{"formula": "Ra4In6O13", "sg": "#45", "xc": "HSE06 with spin-orbit coupling where it matters, over all directions", "conduction-band effective mass [mₑ]": 0.26}
{"formula": "K2ZnSiO4", "sg": "Pca21", "xc": "DFT (r2SCAN)", "conduction-band effective mass [mₑ]": 0.45}
{"formula": "CaGa4O7", "sg": "#15", "xc": "r2SCAN+rVV10", "conduction-band effective mass [mₑ]": 0.38}
{"formula": "BiGaO3", "sg": "#62", "xc": "r2SCAN+U+rVV10, without spin-orbit coupling, over all directions", "conduction-band effective mass [mₑ]": 0.83}
{"formula": "CdMnI4", "sg": "C2/m", "xc": "r2SCAN+rVV10", "conduction-band effective mass [mₑ]": 0.60}
{"formula": "zinc cyanamide", "sg": "#122", "xc": "r2SCAN+rVV10, without spin-orbit coupling, over all directions", "conduction-band effective mass [mₑ]": 0.76}
{"formula": "HgP", "sg": "#12", "xc": "r2SCAN, over all directions", "conduction-band effective mass [mₑ]": 0.27}
{"formula": "Nd4O4S3", "sg": "#38", "xc": "r2SCAN+rVV10", "conduction-band effective mass [mₑ]": 0.45}
{"formula": "Ca2Ge3O8", "sg": "#12", "xc": "r2SCAN, without spin-orbit coupling, over all directions", "conduction-band effective mass [mₑ]": 0.40}
{"formula": "Bi4As2S3", "sg": "P-3m1", "xc": "r2SCAN, over all directions", "conduction-band effective mass [mₑ]": 0.14}
{"formula": "spinel cadmium indate", "xc": "r2SCAN+rVV10", "conduction-band effective mass [mₑ]": 0.21}
{"formula": "YCuTe2", "sg": "#10", "xc": "r2SCAN+rVV10", "conduction-band effective mass [mₑ]": 0.31}
{"formula": "wurtzite gallium nitride", "sg": "#186", "xc": "HSE06 with spin-orbit coupling where it matters, over all directions", "conduction-band effective mass [mₑ]": 0.21, "lab value": "electron mass 0.2 m_e (wurtzite, 300 K)"}
{"formula": "Ga2SiSe", "sg": "#122", "xc": "r2SCAN, without spin-orbit coupling, over all directions", "conduction-band effective mass [mₑ]": 0.24}
{"formula": "NaBi5Ta4O18", "sg": "#8", "xc": "r2SCAN+rVV10", "conduction-band effective mass [mₑ]": 0.85}
{"formula": "barium metatantalate", "sg": "#55", "xc": "r2SCAN, without spin-orbit coupling, over all directions", "conduction-band effective mass [mₑ]": 1.71}